Calculations on acetylacetone (enol) adsorbed on bare monoclinic HfO2(001) (molecular adsorption, coverage 0.95 nm⁻²) with r2SCAN+rVV10 (remark: the surface is metastable, as it has a lower form; at best metastable, as a reacted form is lower in r2SCAN+rVV10; a bond of the surface opens) yield a d_min(O_ads-Hf_surf) of 2.00 angstrom and a d_min(C_ads-O_surf) of 1.43 angstrom.